Simulation summary

* NiRhIrHf (space group Pmmm, No. 47): r2SCAN meta-GGA cell length a 3.761 Å, lattice constant b 3.904 Å, lattice parameter c 3.925 Å
* Ga₂Sr₃P₄ (space group C2/c, No. 15), Ge substituting for Ga, on 1 of 8 sublattice sites: optB88-vdW calculated largest energy gap near the Fermi level 0.641 eV, calculated gap between the highest occupied and lowest unoccupied levels 0.000 eV
* CdAl4Sb4S (space group R3m), (11-20) surface, 6.5 Å film: HSE06 hybrid DFT calculated bandgap energy 0.90 eV
* VNa₂KO₄, (100)-oriented slab, thickness ≈ 14 Å, indices referred to the ordered cell, S substituted for the outermost O: r2SCAN meta-GGA E_vac − E_VBM 6.66 eV
* Al₃FeMn₂ (space group P4/mmm, No. 123), (110)-oriented surface, 6.0 Å slab: HSE06 hybrid DFT (remark: doubtful: it includes the strain energy of another functional's geometry) γ_surf 1.07 J/m²
* SnAlBaH (space group P3m1, No. 156), (112̄0)-oriented surface, 6.9 Å slab: DFT-LDA (remark: doubtful: it includes the strain energy of another functional's geometry) γ_surf 0.90 J/m²
* Zn₂AgLa (space group Pnma, No. 62): BEEF-vdW density of states within about 0.4 eV of the Fermi energy 0.722 states/eV per atom
* Sn₂FeZr₄Hf₂ (space group Amm2, No. 38): DFT (PBEsol) density of states within about 0.4 eV of the Fermi energy 0.969 states/eV per atom, alloy formation enthalpy from the P6̄2m parent compounds Zr₆FeSn₂ and Hf₆FeSn₂ 20.85 meV/atom
* ZnIrMnTi (space group F4̄3m, No. 216): DFT-LDA calculated bandgap energy 0.00 eV
* NiRuSi (space group Pnma, No. 62), (001)-oriented surface, 10.4 Å slab: r²SCAN+rVV10 γ_surf 3.06 J/m²
* SnGe₂Se₂Te (space group Cmc2₁, No. 36), (010)-oriented surface, 9.1 Å slab: vdW-DF2 E_vac − E_VBM 4.85 eV
* Bi₃Ra₂SbO₁₂ (space group C2, No. 5): HSE06 hybrid DFT (remark: doubtful: it includes the strain energy of another functional's geometry) alloy formation enthalpy from the P3̄1m parent compounds RaBi₂O₆ and RaSb₂O₆ 2.184 meV/atom